First-principles data

vacuum-separated HfO2 (010) slab containing 6 cation planes and constructed from the non-centrosymmetric orthorhombic structure (space group Pca2_1), clean (1×2) slab, [001] polar axis / one-shot HSE06 on r²SCAN+rVV10 orbitals and geometries (remark: this method missed its lab check; the k-mesh can miss a band edge) / ionisation energy from the bulk band edge (mean of both faces) 8.61 eV